Computed values

We ran WC on the (010) facet of SnSeTe [Pnma] (thickness t = 8.0 Å) and found that its ionisation energy is 4.8 eV.
When the point defect Sn_Ti (site 1 of 4) in HfTi₄NbN₆ [P3m1] (on 1 of 16 sublattice sites) is calculated with MACE-MPA-0 (machine-learned potential), the energy of substitution is 6.5 eV.
When the (001) facet of BaTiO₃ (barium titanate) [C2/m] (thickness t = 12.1 Å) is calculated with r2SCAN+D3(BJ)-ATM, the E_vac − E_CBM is 2.5 eV. When BaTiO3 (phase not stated) is measured, the electron affinity is 3.82 eV (conduction band minimum relative to vacuum).
We ran HSE06 on the (112̄0) facet of Ti₄InSbN₂ [P6̄m2] (thickness t = 4.7 Å) and found that its WF is 3.9 eV.
When the point defect Sb_Se in a sheet of CrSeBr (chromium selenide bromide) (on 1 of 12 sublattice sites) is calculated with r2SCAN+rVV10, the total magnetization of the cell is 37 μ_B and the maximum local spin moment is 3.227 μ_B.
We ran SevenNet-l3i5 (machine-learned potential) on Hf₂Ni₂GaBi [I4̄2d] and found that its mean atomic volume is 19 A^3/atom.
When the (100) facet of IrGe [Pnma] (thickness t = 11.1 Å) is calculated with LDA, the WF is 5.0 eV.
We ran LDA on the (100) facet of CaMnRuGe₂ [I4̄m2] (thickness t = 8.0 Å) and found that its WF is 4.3 eV.
We ran r2SCAN+D3(BJ) on a sheet of CuClI [C2/m] (2 layers) and found that its near-Fermi-level density of states (DOS, window half-width ≈ 0.2 eV) is 0.626 states/eV per atom.
We ran r2SCAN+D3(BJ) on the (110) facet of ScAg₂Zn [P4mm] (thickness t = 11.7 Å) and found that its E_surf is 1.3 J/m2.
We ran r2SCAN+rVV10 on the point defect Re_Ge in CuAl2-type iron digermanide (on 1 of 16 sublattice sites) (remark: doubtful: it includes the strain energy of another functional's geometry) and found that its energy of substitution is 1.3 eV.
We ran r2SCAN+rVV10 on the (101̄0) facet of CoAl₆Ge₂ [P6̄2m] (thickness t = 23.0 Å) (remark: doubtful: it includes the strain energy of another functional's geometry) and found that its E_surf is 0.9 J/m2.
When a neutral Pb vacancy (next to 3 Se and 3 Te) in Pb8SSe3Te4 [R-3m] (32-atom cell) is calculated with r2SCAN, the mean outward relaxation of the nearest neighbours around the defect is 0.029 Å and the largest atomic shift in the host crystal is 0.250 Å.
When LaMo11Ir4 [P1] (middle pair) is calculated with optB88-vdW (remark: doubtful: the cells may differ in a second way, such as a distortion that only some of them made, so their differences needn't come from the stated change), the near-Fermi-level density of states (DOS, window half-width ≈ 0.4 eV) is 1.020 states/eV per atom.
We ran r2SCAN on the point defect Nb_Bi in tetragonal scheelite bismuth vanadate (on 1 of 4 sublattice sites) and found that its total magnetization of the cell is 2 μ_B and its maximum local spin moment is 0.731 μ_B.
We ran r2SCAN+SOC on the (100) facet of Ta₅Pt [C2/m] (thickness t = 9.6 Å) (remark: doubtful: it includes the strain energy of another functional's geometry) and found that its E_surf is 3.6 J/m2.
When an ultrathin sheet of HfSn₃S₅Se₃ [Pm] (2-layer) is calculated with HISS, the ionisation energy is 6.9 eV.
We ran HSE06 on HfNbAg2Ge4 [Imma] and found that its calculated energy gap is 0.0 eV.
When the (10-10) surface of Y3Ni2AuIn3 [P-62m] (13.0 Å film) is calculated with vdW-DF2, the WF is 3.8 eV.
We ran HSE06 on the (001) surface of Cs2VF4 [I4/mmm] (14.6 Å film) (remark: not the ground state) and found that its ionisation energy is 2.1 eV.
When the point defect Sb_Pb in Pb₂TiNbO₆ [P4/mmm] (on 1 of 8 sublattice sites) is calculated with r2SCAN, the energy of substitution is 2.2 eV.
We ran HLE17 on the (010) facet of GaAlTe₃ [Cc] (thickness t = 12.6 Å) and found that its E_vac − E_CBM is 5.2 eV.
When the point defect As_S in Tl₂HSI [P4mm] (on 1 of 6 sublattice sites) is calculated with r2SCAN, the energy of substitution is 2.1 eV.
We ran r2SCAN+D3(BJ) on AuAgIn [I4mm] and found that its near-Fermi-level density of states (DOS, window half-width ≈ 0.4 eV) is 0.303 states/eV per atom.
When the (001) facet of SrCuSn₂ [Cmcm] (thickness t = 4.5 Å) is calculated with PBEsol, the average nearest-neighbour interatomic distance is 2.726 Å, the film thickness (nucleus to nucleus) is 2.406 Å and the minimum nearest-neighbour distance is 2.550 Å.
When Sc3Ru2IrAl3 [P-62m] is calculated with PET-OMat-S (machine-learned potential) (remark: without LO-TO splitting), the highest-frequency Γ mode without LO–TO splitting is 364 1/cm.
We ran r2SCAN on the (001) facet of Ca₃FeN₃ [Cmcm] (thickness t = 7.4 Å) and found that its E_vac − E_CBM is 3.0 eV.
When the (11-20) surface of NiCuF6 [R-3] (4.9 Å film) is calculated with r2SCAN, the maximum local spin moment is 2.032 μ_B.
When a neutral Ga-on-As antisite (site 4 of 7) in In7GaPAs7 [P1] (32-atom cell, from the pure elements) is calculated with r2SCAN (remark: doubtful), the E_f is 2.0 eV.
When the (001) facet of Pt₄AuSn [P2₁/m] (thickness t = 6.9 Å) is calculated with r2SCAN+SOC, the WF is 5.2 eV.
We ran MACE-MPA-0 (machine-learned potential) on the (001) facet of Pd₃AuSn [C2/c] (thickness t = 4.6 Å) and found that its E_surf is 0.9 J/m2.
We ran r2SCAN+rVV10 on Sc10Ga3Bi3 [P-62m] and found that its near-Fermi-level density of states (DOS, window half-width ≈ 0.4 eV) is 0.683 states/eV per atom.